We ran GGA-PBE on CdZnSSe (No. 25) (1.5 GPa) and found that its effective mass of electrons is 0.12 m_0.

We ran PBE+D3(BJ) on WMoSe₄ (No. 187) (+0.8% equibiaxial strain in (0001)) and found that its effective mass of electrons is 0.52 m_0.

When ZnS (zinc monosulfide) (No. 186) is calculated with vdW-DF-C09, the effective mass of electrons is 0.17 m_0. Experiment gives ZnS (hexagonal (C6v)) an electron mass of 0.28 m_e (single crystal).

We ran GGA-PBEsol on Li₂HOCl (No. 62) (+2.4% equibiaxial strain in (001)) and found that its effective mass of electrons is 0.56 m_0.

We ran PBEsol+U on Pb2HfTiO6 (P4mm) and found that its effective mass of electrons is 0.32 m_0.

We ran GGA-PBE on BaSrTi2O6 (P4/mmm) and found that its effective mass of electrons is 0.58 m_0.

When LaYNb₂O₈ (No. 5) (under +4.5% shear between [100] and [010]) is calculated with GGA-PBE, the effective mass of electrons is 1.37 m_0.

When CrGaO₃ (No. 155) (+1.5% equibiaxial strain in (0001)) is calculated with GGA-PBEsol, the effective mass of electrons is 2.83 m_0.

We ran r2SCAN meta-GGA on Cs₂Te₃ (No. 36) (under +2.25% shear between [100] and [010]) and found that its effective mass of electrons is 0.43 m_0.

We ran r²SCAN+rVV10 on ScHO2 (Cmc21) and found that its effective mass of electrons is 1.67 m_0.

We ran GFN1-xTB (tight binding) on 3R-WS2 (R3m) (-1.5% biaxial strain in the (0001) plane) and found that its effective mass of electrons is 0.75 m_0.

We ran GGA-PBEsol on In2Al3As5 (C2) (-1.5% biaxial strain in the (001) plane, other dimensions held) and found that its effective mass of electrons is 0.08 m_0.